Computed values

crystal	space group	case	method	remark	result
c-elemental silicon	-	Ni_i-B_Si associate, charge 0, spin 1/2, about Cs symmetry, nucleus: Si with 4 Si at 2.35 to 2.38 Å, 4.4 Å from the atom with the most spin, mean of 2 alike	r2SCAN on HSE06 geometries	another electronic state than HSE06's; the isotropic part lacks core polarization	isotropic ²⁹Si hyperfine coupling a 1.38 MHz; axial ²⁹Si hyperfine coupling b (A∥ = a + 2b) 0.20 MHz
sinoite (disilicon dinitride oxide)	-	Co_Si defect, charge +1, spin 3, about C1 symmetry, nucleus: Si with 1 O at 1.63 Å and 3 N at 1.71 Å, 3.18 Å from the atom with the most spin	HSE06	the isotropic part lacks core polarization	principal ²⁹Si hyperfine value (smallest in size) -0.98 MHz; principal ²⁹Si hyperfine value (middle in size) -1.15 MHz; principal ²⁹Si hyperfine value (largest in size) -3.35 MHz
SiH(CH3)3* → Si(CH3)3* + H* on Ir(111) at an hfac precoverage of 1.9 nm⁻²	-	1.61 nm² cell, hfac: hexafluoroacetylacetonate	harmonic transition-state theory on rev-vdW-DF2	this method missed its lab check on clean surfaces' barriers; any barrier to entering the layer is left out; may be too fast, as any rise to the separated fragments isn't counted	log10 of the reaction probability per collision from the gas (300 °C, if the layer doesn't block it) -0.8
2H-aluminium nitride	-	Be_Al defect, total spin moment of 1 μB in the 0 charge state and 0 μB in the -1 charge state	r2SCAN	this method missed its lab check	transition level above valence band (0/-1) 0.52 eV; transition level below conduction band (0/-1) 4.39 eV
perovskite-type NaTaO3	-	epitaxial (001) film, in-plane biaxial strain of 0%, orthorhombic Pnma, pseudocubic cell with a ≤ b	LDA	the same calculation in r2SCAN+rVV10 missed its lab check; r2SCAN+rVV10 missed a lab check of how strain shifts anatase's soft mode; the soft mode is very sensitive to the pseudopotentials	soft-mode share of the ionic permittivity along a 0.74; soft-mode share of the ionic permittivity along c 0.73
AsH3 adsorbed on bare GaAs(110)	-	coverage 0.74 per nm², intact	r2SCAN+rVV10	-	net Bader charge on the adsorbate 0.13 e; vacuum level shift on adsorption -0.49 eV
rhombohedral Bi2Te3	R-3m	interstitial Ni, with the pure elements as reservoirs	rev-vdW-DF2 with HSE06 band edges	a lower state may be missing; not checked against measurements	formation energy with Fermi level in mid gap 0.72 eV; most stable charge with Fermi level in mid gap 0.00 e
the reaction Al(CH3)Br* → Al(CH3)* + Br* on Al-terminated D023-ZrAl3(110)	-	-	optB88-vdW//rev-vdW-DF2	this method puts whole depositions too far uphill	reaction energy (each species adsorbed separately) -0.06 eV
Al8SbAs7	F-43m	Cl on Sb's site, an ordered alloy	r2SCAN with HSE06 band edges	a charge may not be stable	zero phonon line (hole capture at charge +1) 1.26 eV
gas-phase reaction Pt(CH3)2(CO)2 + HI → Pt(CH3)I(CO)2 + CH4	-	-	transition-state theory with Eckart tunneling on ωB97M-V//ωB97X-D3(BJ)	this method missed its lab check on rates	log10 of the rate constant in cm³ molecule⁻¹ s⁻¹ (100 °C, high-pressure limit) -22.8; log10 of the rate constant in cm³ molecule⁻¹ s⁻¹ (200 °C, high-pressure limit) -20.9; log10 of the rate constant in cm³ molecule⁻¹ s⁻¹ (300 °C, high-pressure limit) -19.6; log10 of the rate constant in cm³ molecule⁻¹ s⁻¹ (400 °C, high-pressure limit) -18.7
bixbyite diindium trioxide	#206	Zn_In-N_O associate, charge +2, spin 1, on the In site with 6 O at a mean 2.19 Å, about C1 symmetry, nucleus: O with 1 N at 1.26 Å, 1.26 Å from the atom with the most spin	PBEsol on HSE06 geometries	-	isotropic ¹⁷O hyperfine coupling a -10.1 MHz; axial ¹⁷O hyperfine coupling b (A∥ = a + 2b) 24.7 MHz; quadrupole coupling eQVzz/h of ¹⁷O -6.92 MHz; net spin on the atom (in its Voronoi cell) 0.570 electrons
hexagonal La2O3	P-3m1	Si on La's site next to interstitial H, charge +1, spin 1/2, about C1 symmetry, nucleus: Si with 4 O at 1.64 to 1.67 Å, part of the defect, 4.07 Å from the atom with the most spin	HSE06	this charge is never the stable one; probably depends on the cell's size; the isotropic part lacks core polarization	principal ²⁹Si hyperfine value (smallest in size) -13.0 MHz; principal ²⁹Si hyperfine value (middle in size) -13.2 MHz; principal ²⁹Si hyperfine value (largest in size) -14.0 MHz
Sc-terminated ScSi(010) with one Si atom 0.4 Å below the surface replaced by Pd	-	lattice parameters c < a < b	r2SCAN+rVV10 on rescaled rev-vdW-DF2 geometries	the same calculation in rev-vdW-DF2 missed its lab check on pure metals	substitution energy (Pd taken from solid Pd, Si returned to solid Si) 0.28 eV
amorphous In-Ga-Zn oxide (In:Ga:Zn = 5:1:3)	-	In atom (with a share of the trapped electrons; neighbours O at 2.09, 2.09, 2.29 and 2.30 Å; nearest metal In at 2.84 Å; 2.01 Å from the defect) at an O vacancy holding one H (charge -1; as H on metal; the missing O was bonded to 2 In and 2 Zn; nearest metals In at 1.6 Å, In at 2.0 Å, Zn at 2.1 Å, Zn at 3.2 Å and Zn at 3.5 Å)	HSE06 ΔSCF on r2SCAN geometries	not checked against measurements; a learned potential made the glass; metals trap two of the electrons, and in HSE06 such forms are almost never as stable as charge +1; without the cell's charged background, about 0.2 eV higher per unit of positive charge	core-level In 3d binding-energy shift (relative to its element's mean in the defect-free film) -0.54 eV
gas-phase reaction SiH(CH3)3 + HBr → SiHBr(CH3)2 + CH4	-	-	ωB97X-D3(BJ)	-	activation entropy at 298 K and 1 bar (from separated reactants, singlet path) -138.5 J/(mol K); zero-point contribution to the activation enthalpy (from separated reactants, singlet path) 8.5 kJ/mol
the aqueous cleavage of the Hf-N bond of Hf(OH)3-NH2 (a cluster model of the oxidised surface of a nitride of Hf) by water	-	3 further explicit waters, in pure water, hydrolysis	ωB97M-V/SMD//B3LYP-D4	this method missed its lab check; the change with temperature is unreliable; the metal has fewer neighbors than in many solids, so may react far more easily than its film; the metal may hold too few waters; ωB97M-V's barriers on metals are below measured ones	Gibbs energy barrier at 80 °C (largest rise from the reactants or any minimum reached first) 47.2 kJ/mol; log10 of the Eyring rate per bond in s⁻¹ (80 °C, in pure water) 5.9; Gibbs energy barrier at 160 °C (largest rise from the reactants or any minimum reached first) 48.1 kJ/mol; log10 of the Eyring rate per bond in s⁻¹ (160 °C, in pure water) 7.2
(2×2) N-adatom reconstruction of InN(0001) (otherwise H-covered)	-	reaction Cl* + H* → HCl(g) (recombinative desorption) at an adatom and the nearest rest atom (N-H and In-Cl), cell cross-section 1.30 nm² parallel to the surface	HSE06-D3(BJ)//r2SCAN+rVV10	not checked against measurements; a structure isn't fully relaxed	reaction energy (to the separated products) 4.48 eV
In-Ga-O in the amorphous phase (In:Ga at. ratio 1:1)	-	Ga atom (bonded to 5 O at 1.87 to 2.01 Å), non-defective cell, melt-quench realization 5	r2SCAN with semicore states	such values missed their lab check; a learned potential made the glass	quadrupole coupling C_Q of ⁷¹Ga -12.0 MHz
fluorinated wurtzite ZnO(10-10), with 11.9 F per nm²	-	B atom (in BCl2; bonded to 2 Cl, and to O of the surface) of reacted BCl3 (split into BCl2 (on O) and Cl (on Zn)), coverage 0.75 per nm²	r2SCAN on r2SCAN+rVV10 geometries	the surface is metastable, as it has a lower form; other products may be lower	Bader charge of B (ground state) 2.16 e; Bader charge of B (with the core hole, counting its charge) 1.14 e; adsorbate's gain of Bader electrons with the core hole (which overstates the charge transfer) 0.54
amorphous oxide with a metal composition of In:Ga:Zn = 1:1:2	-	Zn atom (neighbours O at 1.86, 1.89 and 1.96 Å; nearest metal Ga at 2.94 Å; 2.38 Å from the defect) at an O vacancy (charge +2; the missing O was bonded to 1 In and 2 Zn; nearest metals Zn at 2.0 Å, Zn at 2.4 Å, In at 2.7 Å, Ga at 3.1 Å and Ga at 3.5 Å)	HSE06 on r2SCAN geometries	such values missed their lab check; a learned potential made the glass	quadrupole coupling C_Q of ⁶⁷Zn 52.2 MHz; field-gradient asymmetry η 0.54
Ga:ZrO2 in the antipolar Pbca phase, 6.25 cation% Ga, with compensating V_O on 1.56% of O sites	-	Zr30Ga2O63 SQS supercell, one configuration, matched to the polar phase's (001) plane at -3% biaxial strain, own lowest-energy orientation	r2SCAN+rVV10	not checked against measurements	shortest edge of the pseudocubic cell 4.899 Å; middle edge of the pseudocubic cell 5.103 Å; longest edge of the pseudocubic cell 5.285 Å
bare (-111)-oriented monoclinic HfO2 surface	-	ordered monolayer of the phosphonic acid C7H9O3P (R-PO(OH)2 → RPO3H* + H*, R = benzyl, H* on a surface anion), packing density 2.29 molecules/nm², 1 per supercell	rev-vdW-DF2	protons moved, so the layer isn't quite the equation's product	mean number of bonds to the surface 3 per molecule; mean bond length from the molecule's O to the surface's Hf 2.17 Å
one O atom on free-standing graphene with a six-atom hole (one ring) whose 6 rim atoms are replaced by O	-	where it lands	r2SCAN+rVV10	-	harmonic wavenumber of the guest with the sheet held still (highest mode) 737 cm-1; harmonic wavenumber of the guest with the sheet held still (2nd highest mode) 483 cm-1; harmonic wavenumber of the guest with the sheet held still (3rd highest mode) 406 cm-1
α-cristobalite SiO2(101) with 4.9 single Si-OH groups per nm²	-	reaction O-Fe(iPr-amd)* + H2O + H2O → O-Fe(OH)* + HiPr-amd + H2O (co-reactant's ligand exchange; following O-H* + Fe(iPr-amd)2 → O-Fe(iPr-amd)* + HiPr-amd; the grafted Fe is bonded to one O and one OH of the surface; iPr-amd = N,N'-diisopropylacetamidinato), cell cross-section 1.63 nm² parallel to the surface	transition-state theory on HSE06-D3(BJ)//r2SCAN+rVV10	r2SCAN+rVV10 missed its lab check on barriers; the products lie above the transition state	log10 of the rate constant of crossing the barrier in s⁻¹ (from the adsorbed state, 100 °C) 10.0; log10 of the rate constant of crossing the barrier in s⁻¹ (from the adsorbed state, 200 °C) 10.3; log10 of the rate constant of crossing the barrier in s⁻¹ (from the adsorbed state, 300 °C) 10.6; log10 of the rate constant of crossing the barrier in s⁻¹ (from the adsorbed state, 400 °C) 10.8
Zr on Al's site near the interface of amorphous ZrO2 on amorphous Al2O3	-	1.0 Å into the amorphous Al2O3 from interface 1, at a site bonded to 5 O	r2SCAN	one site in one model; a metastable level in HSE06; the glass itself may hold the carrier; not converged with the cell's size; the same calculation in HSE06 missed its lab check	transition level above valence band of amorphous ZrO2 (0/-1) 3.74 eV
bare (10-10) face of GaN	-	surface N atom (bonded to H and 3 Ga; level with the adsorbate-free surface's top heavy atom) beside reacted iPrOH (split into C3H7O (on Ga) and H (on N)), adsorbed at a surface density of 1.01 × 10¹⁴ per cm²	r2SCAN ΔSCF on r2SCAN+rVV10 geometries	its lab check passed, but had no case like this; other products may be lower	core-level N 1s binding energy (from the vacuum level of the adsorbate-free surface, calibrated to one measured line) 402.56 eV; core-level N 1s binding-energy shift (relative to the substrate's own line) 0.77 eV; initial-state part of the N 1s shift (relative to the substrate's own line) 0.03 eV; final-state (screening) part of the N 1s shift (relative to the substrate's own line) 0.74 eV
an O vacancy with Mg in place of Hf beside it near the interface of amorphous HfO2 on amorphous SiO2	-	1.2 Å into the amorphous HfO2 from interface 1	TASK	one site in one model; a metastable level in HSE06; the glass itself may hold the carrier; a nearby site is lower; a lower state of another sort isn't counted; the same calculation in HSE06 missed its lab check	transition level above valence band of amorphous HfO2 (0/-1) 4.55 eV
tetragonal (P42/nmc) Hf0.75Zr0.25O2 with Ba on 6.25% of the cation sites and compensating vacancies on 3.12% of the O sites	-	stress-free, one quasi-random Hf23Zr7Ba2O62 cell	r2SCAN+rVV10	not checked against measurements; the tetragonal cell is distorted, and is tetragonal only on average	shortest edge of the pseudocubic cell 5.106 Å; middle edge of the pseudocubic cell 5.125 Å; longest edge of the pseudocubic cell 5.199 Å
gaseous YMe2	-	name: dimethylyttrium	G0W0@ωB97X-D3(BJ)//ωB97X-D3(BJ)	not checked against measurements	binding energy of occupied level 7 (counted from the highest, with levels of like energy grouped) 32.7 eV
Al(N(CH3)2)3 adsorbed on Al-terminated RuAl(100) precovered with 1.9 (EtCp) per nm²	-	1.61 nm² of surface per periodic cell	RPBE//rev-vdW-DF2	the same calculation in rev-vdW-DF2 missed its lab check on clean surfaces; the layer rearranges into a higher form than its reference, and a lower one may exist; the layer has a lower arrangement that the search missed; the search may have missed a lower arrangement of the layer	adsorption energy (negative if bound) 0.86 eV; change in adsorption energy from the clean surface (positive if weaker) 2.01 eV
theta-aluminum(III) oxide	-	Mg_Al defect, charge 0, spin 1/2, on the Al site with 6 O at a mean 1.93 Å, about C1 symmetry, nucleus: Mg with 6 O at 1.96 to 2.12 Å, part of the defect, 2.12 Å from the atom with the most spin	HSE06	HSE06, which gave the structure, may spread the hole too far	quadrupole coupling eQVzz/h of ²⁵Mg 7.79 MHz; field-gradient asymmetry η 0.67; net spin on the atom (in its Voronoi cell) -0.004 electrons; net s spin on the atom (in its PAW sphere) -0.001 electrons; net p spin on the atom (in its PAW sphere) -0.001 electrons; net d spin on the atom (in its PAW sphere) -0.001 electrons
adsorbate-free Pt(111)	-	C atom (in C2H5; bonded to 2 H and C, and to Pt of the surface) of the adsorbed product of the step ZnEt2 → ZnEt* + Et*, adsorbed at a surface density of 0.94 × 10¹⁴ per cm²	r2SCAN on r2SCAN+rVV10 geometries	the program warned about the relaxation's electronic state; the product may have lower forms	Bader charge of C (ground state) -0.07 e; Bader charge of C (with the core hole, counting its charge) -1.02 e; adsorbate's gain of Bader electrons with the core hole (which overstates the charge transfer) 0.80